DFT results

[r²SCAN+rVV10] Bi2SSe2 (space group No. 160): calculated band gap E_g = 0.9 eV
[PBEsol] Mg2Ru2Sn, (100) film, about 10 Å thick, orientation given in the ordered crystal's axes, with zinc in place of the outermost magnesium: average nearest-neighbour interatomic distance = 2.533 angstrom, geometric thickness (center to center of the outermost atoms) = 7.879 angstrom, substituent–host nearest-neighbor distance in the film = 2.594 angstrom
[HSE06] Fe2Al(001) surface (space group No. 141), 16.7 Å slab (remark: doubtful): vacuum work function = 4.5 eV
[PBEsol] rhodium(III) bromide, tellurium incorporated on the bromine sublattice (Te_Br) in a sheet, on 1 of 24 sublattice sites (remark: doubtful): ionization potential = 5.8 eV
[LDA] Hg2STe (space group I-42d), Se substituting for S, 1 in 8 (remark: doubtful: it includes the strain energy of another functional's geometry): energy of substitution = 0.1 eV
[r2SCAN] Co2HfSi2 (space group No. 139), yttrium incorporated on the hafnium sublattice (Y_Hf), on 1 of 5 sublattice sites: electronic density of states near the Fermi level (within about 0.4 eV) = 0.488 states/eV per atom
[MACE-MPA-0 (machine-learned potential)] LaZr2Ga2 (space group No. 139): V/N = 24 Å³ per atom
[SevenNet-0 (machine-learned potential)] MgCu2SnTe4 (space group No. 111), neutral tin-site vacancy (V_Sn), 32-site supercell, all Δμ = 0 relative to the elemental phases: ΔE_f = 2.1 eV
[PBEsol] Mg3Ag3Zn2(010) surface (space group No. 71), 11.2 Å slab: vacuum work function = 4.1 eV
[PBEsol] Pt4S4SeTe3 (space group No. 8), arsenic incorporated on the sulfur sublattice (As_S) (site 1 of 3), on 1 of 12 sublattice sites: length of lattice vector a = 10.05 angstrom, cell parameter along the b axis = 7.569 angstrom, c-axis length = 8.224 angstrom, average nearest-neighbor distance at the 3-coordinate dopant site = 2.529 angstrom, per-atom volume change ΔV/V_0 = -0.713 %
[PBEsol] Ga2AlAsSb2 (space group No. 6), magnesium incorporated on the gallium sublattice (Mg_Ga) (site 1 of 4), on 1 of 8 sublattice sites: energy of substitution = 0.5 eV
[PET-MAD-S 1.6+D3(BJ) (machine-learned potential)] CaFAt (space group No. 129): V/N = 26 Å³ per atom
[HISS] P4N6O(010) surface (space group No. 58), 6.9 Å slab: calculated band gap E_g = 4.4 eV
[SevenNet-0 (machine-learned potential)] Mg2Zn3S5 (space group I-4m2), (100) surface, 5.8 Å film: E_surf = 0.6 J m-2
[SevenNet-0 (machine-learned potential)] Zr4AuAs (space group P4/mcc): bulk modulus B_0 = 70 GPa
[PBEsol+DMFT] Heusler MnCo2Sn: max. long-lived d moment (PM state) = 3.562 Bohr magnetons, max. instantaneous d moment = 3.709 Bohr magnetons